DFT results

Within hybrid DFT (HSE06), the W(Hf)-V(O) complex in baddeleyite-type HfO2 (charge 0, spin 1, on the O site with 4 Hf at a mean 2.20 Å, about C1 symmetry, nucleus: Hf with 6 O at 2.06 to 2.19 Å, 3.32 Å from the atom with the most spin) (remark: hardly checked against measurements for such a metal; the isotropic part lacks core polarization) is found to have an isotropic hyperfine coupling constant of ¹⁷⁷Hf of -16.4 MHz and a ¹⁷⁷Hf dipolar HFC A_dip (A∥ = A_iso + 2A_dip) of -0.96 MHz.